Computed values

compound & space group & theory & remark & E_mix (ref. In₂Ga₃AlAs₆ and In₂Ga₃AlSb₆, both Cm) [meV atom⁻¹] \\
\hline
In₂Ga₃AlSb₅As & Cm, monoclinic & HSE & doubtful: it includes the strain energy of another functional's geometry & 16.22 \\